Formula  Symmetry  System  Theory  Remark  Result
Bi2PoSe2  R3m  sheet, 2 layers  r²SCAN+D3(BJ)  -  cleavage energy Ecl 0.47 J/m2
PdZrSb2  -  (100) film, about 8 Å thick (on the ordered crystal's own axes), with Bi for the outermost Sb  HSE06  doubtful  DOS within ~0.2 eV of EF 0.544 states/eV per atom
Nb3Se2  I4/mmm  2D slab, 1 layer  optB88-vdW  -  DOS within ~0.2 eV of EF 0.363 states/eV per atom
ScY2Zn  P4mm  neutral Zn_i, 32-atom cell, from the pure elements  PET-MAD-S 1.6 (machine-learned potential)  -  formation enthalpy 0.37 eV